O7S3Si2Y4(001) surface (I41/amd), terminated by half a layer of S over 4 O; r²SCAN; tensile surface stress averaged over directions 1.8 N/m
half-Heusler BiRhZr(110) surface, terminated by BiRhZr over BiRhZr, from the bulk band edges; HSE06; electron affinity 2.87 eV
RbSb2 (C2/m), Sb vacancy, site 4i at 0.43 0 0.18, in the growth that favours it most; r2SCAN+rVV10 with HSE06 band edges; formation energy with Fermi level in mid gap 0.60 eV
Ag4InSc5(110) surface (P4/mmm), terminated by Ag4InSc5 over Ag4InSc5; r²SCAN; outer atoms move out from slab middle (Ag) -0.20 Å; outer atoms move out from slab middle (In) 0.20 Å; outer atoms move out from slab middle (Sc) 0.00 Å
beta-Sn (I41/amd), dilute Ti solute; r²SCAN (remark: it replaces Sn); heat of solution from its element 0.70 eV; change of volume -8.6 Å³ per solute atom; strongest binding with a neighbouring vacancy -0.17 eV
Al3InC3 (R-3m), random substitutional alloy; r²SCAN; volume 12.8 Å³ per atom
CaMoO6Sr2(100) surface (Pmmn), terminated by half a layer of O over O, Sr2CaMoO2, O and 2 O, from the bulk band edges; HSE06; ionization energy 6.66 eV
BaSr3Ti4O12 (I4mm), O migration by the vacancy mechanism, charge: -2, path: the easiest; HSE06 on a learned potential's paths; migration barrier 0.42 eV